First-principles data

Compound & Symmetry & Functional & Result \\
\hline
orthorhombic Ba$_2$SnTeSe$_5$ & Cmc2$_1$, no. 36 & HSE06 hybrid DFT & calculated band gap with spin-orbit coupling 0.00 eV \\
monoclinic MoNiB & P2$_1$/m, no. 11 & r2SCAN meta-GGA & colour CIELAB (L*) 81; colour CIELAB (a*) 0.00; colour CIELAB (b*) 2; colour CIELAB (C*) 2 \\
rhombohedral HgUBr$_3$ & R-3, no. 148 & r2SCAN+rVV10 & other spins edge below the valence band top 1.83 eV; other spins edge above the conduction band bottom 0.60 eV \\
AcNpO4(OH)2 & P-1 & r2SCAN meta-GGA & field gradient Vzz (Ac) -33.4 ×10²¹ V/m²; field gradient's asymmetry (Ac) 0.85; field gradient Vzz (Np) -65.3 ×10²¹ V/m²; field gradient's asymmetry (Np) 0.73; field gradient Vzz (H) 3.68 ×10²¹ V/m²; field gradient's asymmetry (H) 0.06 \\
trigonal Sr$_2$SeAt$_2$ & P-3m1, no. 164 & r2SCAN+SOC & valence spin splitting 0.00 meV; valence spin splitting coefficient α 0.00 eV Å; conduction spin splitting 0.00 meV; conduction spin splitting coefficient α 0.00 eV Å \\
cubic Fr$_2$EuAgF$_6$ & Fm-3m, no. 225 & r2SCAN meta-GGA & calculated band gap 0.34 eV \\
Ba2NiPtN & P4/mmm & r2SCAN meta-GGA & unscreened plasma energy of free electrons 3.05 eV; least unscreened plasma energy over polarisations 1.91 eV; lowest plasmon 9.09 eV; sunlight absorbed by an opaque piece 57 %; daylight through a 10 nm film 41 %; width of hyperbolic range 0.00 eV \\
monoclinic CdNbO$_3$F & P2$_1$/m, no. 11 & r2SCAN meta-GGA & electrons per atom (filled shells, Cd 4d) 10; band centre from the valence band top (filled shells, Cd 4d) -5.74 eV; electrons per atom (filled shells, Nb 4d) 2.5; band centre from the valence band top (filled shells, Nb 4d) -3.09 eV; electrons per atom (filled shells, O 2p) 4.9; band centre from the valence band top (filled shells, O 2p) -1.82 eV \\
monoclinic LiVO$_2$(IO$_3$)$_2$ & P2$_1$/c, no. 14 & r2SCAN meta-GGA & mean Bader charge (Li) 0.91 e; mean Bader charge (V) 2.28 e; mean Bader charge (I) 2.76 e; mean Bader charge (O) -1.09 e \\
Ca6Cu3N5 & P42mc & r2SCAN meta-GGA & distance to the next valence band 0.00 eV \\
orthorhombic MnPtZn & Imm2, no. 44 & r2SCAN meta-GGA & elastic constant (C11) 260 GPa; elastic constant (C12) 120 GPa; elastic constant (C13) 70.2 GPa; elastic constant (C22) 195 GPa; elastic constant (C23) 139 GPa; elastic constant (C33) 251 GPa \\
orthorhombic Cr$_2$RhIr & Pmmm, no. 47 & r2SCAN meta-GGA & calculated band gap with spin-orbit coupling 0.00 eV \\
rhombohedral LiSr$_3$TaO$_6$ & R-3c, no. 167 & r2SCAN+SOC & valence spin splitting 0.00 meV; valence spin splitting coefficient α 0.00 eV Å; conduction spin splitting 0.00 meV; conduction spin splitting coefficient α 0.00 eV Å \\
triclinic RbSb$_2$Se$_4$ & P-1, no. 2 & r2SCAN+rVV10 & shear modulus 11.6 GPa; Young's modulus 29.7 GPa; Poisson ratio 0.28; density 5.12 g/cm³; hydrostatic bulk modulus 20.1 GPa; universal anisotropy index 2.9 \\
orthorhombic YCo$_2$In$_5$ & Immm, no. 71 & r2SCAN meta-GGA & states at the Fermi level 0.47 per eV per atom \\
K2Y(CO3)(PO4) & P21/m & r2SCAN meta-GGA & electron density of states mass 0.61 m_e; effective density of conduction states at 300 K 1.2e+19 per cm³; distance to the next conduction band 0.92 eV; hole density of states mass 20 m_e; effective density of valence states at 300 K 2.3e+21 per cm³; distance to the next valence band 0.00 eV \\